Calculations on tetragonal La3Pd2Si2N3 [#139] with DFT-r2SCAN yield a DOS at the Fermi level of 0.39 per eV per atom.
Calculations on orthorhombic La2CuSnS5 [#36] with DFT-r2SCAN yield a formation energy per atom of -1.55 eV/atom.
Calculations on monoclinic C10H4N2S4 [#14] with r2SCAN+rVV10 shifted to the HSE06 gap yield a direct optical absorption onset E_onset at 1 μm⁻¹ of 3.06 eV, a computed absorption edge offset above Eg of 0.00 eV, a direct optical absorption onset E_onset at 10 μm⁻¹ of 3.06 eV, a direct optical absorption coefficient α at λ = 589 nm of 0.00 per μm and a theoretical maximum power conversion efficiency of a 0.5 μm thick solar cell from direct absorption of 3.3 %.
With DFT-r2SCAN, we obtain for tetragonal ordered Rb0.5Na0.5AlSi [#99] a real part of the dielectric constant at a wavelength of 633 nm of 14 and an imaginary dielectric function ε2(633 nm) of 10.
With DFT-r2SCAN, we obtain for monoclinic Au8ZnGe2 [#12] a volume per atom of 18.7 Å3/atom.
With DFT-r2SCAN, we obtain for K3Ag3ZnF8 [R-3m] an electron effective mass for density of states calculations of 0.60 m0, an effective density of states at the conduction band edge at room temperature of 1.2e+19 cm^-3, an energy separation between the two lowest conduction bands of 3.45 eV, a hole eff. mass of 31 m0, a hole DOS effective mass of 27 m0 and a valence band effective density of states Nv at room temperature of 3.6e+21 cm^-3.
Calculations on monoclinic RbInP2O7 [#14] with DFT-r2SCAN yield a magnitude of e²qQ/h at the In site of 54.6 MHz and a max. NQR freq. (In) of 9.07 MHz.
With DFT-r2SCAN, we obtain for IrPtSb4 [P21/c] a partial DOS of Ir 5d states at EF per eV and Ir atom of 0.44, a partial DOS of Pt 5d states at EF per eV and Pt atom of 0.11, a partial DOS of Sb 5s states at EF per eV and Sb atom of 0.029 and a partial DOS of Sb 5p states at EF per eV and Sb atom of 0.63.
With r2SCAN+rVV10 shifted to the HSE06 gap, we obtain for triclinic RbPdHCl6 [#2] a 589 nm refractive index along an indicatrix axis inclined at 17° to b of 2.34, an index of refraction at 19° to the a-axis for a wavelength of 589 nm of 2.47 and an index of refraction at 589 nm for light polarized 7° from the c-axis of 2.71.
Calculations on monoclinic CrSbS4 [#12] with r2SCAN+rVV10 shifted to the HSE06 gap yield a computed absorption edge offset above Eg of 0.78 eV, a direct optical absorption onset E_onset at 10 μm⁻¹ of 2.05 eV, a direct optical absorption coefficient α at λ = 589 nm of 13 per μm and a theoretical maximum power conversion efficiency of a 0.5 μm thick solar cell from direct absorption of 15.3 %.
Calculations on tetragonal Fe4NiRh5 [#123] with DFT-r2SCAN yield an ε2^inter(3 eV) of 23 and an ε2^inter(5 eV) of 6.3.
With DFT-r2SCAN, we obtain for MgAuAl [P-62m] a magnitude of e²qQ/h at the Al site of 2.01 MHz and a max. NQR freq. (Al) of 0.536 MHz.
Calculations on cubic Ca6Sn2ON [#225] with DFT-r2SCAN yield a volume per atom of 22.8 Å3/atom.
Calculations on cubic Fr2LiBiI6 [#225] with r2SCAN+rVV10 yield a VB1–VB2 splitting of 0.00 eV.
With r2SCAN+U, we obtain for monoclinic LiAc2WO6 [#14] an electron effective mass for density of states calculations of 4.9 m0, an effective density of states at the conduction band edge at room temperature of 2.7e+20 cm^-3, a ΔE to next CB (same spin) of 0.04 eV, a hole eff. mass of 18 m0, a hole DOS effective mass of 17 m0 and a valence band effective density of states Nv at room temperature of 1.7e+21 cm^-3.
With r2SCAN+rVV10, we obtain for FrEuMnSe3 [Cmcm] a DOS at the Fermi level of 0.60 per eV per atom.
Calculations on monoclinic CH4LiN3 [#14] with DFT-HSE06 yield a computed electronic band gap of 5.82 eV.
Calculations on VMnFeIr [F-43m] with r2SCAN+SOC yield a spin-only magnetisation of 1.11 T.
Calculations on CaPb3Br8 [R-3m] with r2SCAN shifted to the HSE06 gap+SOC yield a direct optical absorption onset E_onset at 1 μm⁻¹ of 3.28 eV, a computed absorption edge offset above Eg of 0.10 eV, a direct optical absorption onset E_onset at 10 μm⁻¹ of 3.61 eV, a direct optical absorption coefficient α at λ = 589 nm of 0.00 per μm and a theoretical maximum power conversion efficiency of a 0.5 μm thick solar cell from direct absorption of 2.3 %.
Calculations on the 119Sn Mössbauer parameters of orthorhombic C4H8Br4O2Sn [#60] with r2SCAN+rVV10 yield an isomer shift (IS) at the Sn site relative to CaSnO3 or SnO2 of 1.03 mm/s, a ΔEQ(Sn) of 0.89 mm/s, a Vzz(Sn) of -9.84 ×10²¹ V/m² and a ηQ(Sn) of 0.75.
Calculations on orthorhombic MgHfPt [#62] with DFT-r2SCAN yield a hafnium 5d occupation number per atom of 3.3, a Hf 5d-band center vs. EF (occupied states) of -2.62 eV, a platinum 5d occupation number per atom of 8.9 and a Pt 5d-band center vs. EF (occupied states) of -4.06 eV.
With DFT-HSE06, we obtain for rhombohedral ZnMn3O7 [#148] a computed minimum direct band gap of 3.49 eV.
With r2SCAN+rVV10 shifted to the HSE06 gap, we obtain for C6H20N6O8Pt [P-1] a long-wavelength limit of the optical refractive index n∞ of 1.67, an ε∞ of 2.77, an optical constant n at 589 nm of 1.69, a long-wavelength refractive-index anisotropy of 0.196, a Δn(589 nm) of 0.216 and an Abbe's number of 36.
With DFT-r2SCAN, we obtain for tetragonal La6AgAl [#139] a volume per atom of 31.6 Å3/atom.